Y2Ge3 (Fmmm) / r2SCAN / ΔEf: -0.83 eV per atom
Ca6SnO8 (#225) / r2SCAN / ΔEf: -2.98 eV per atom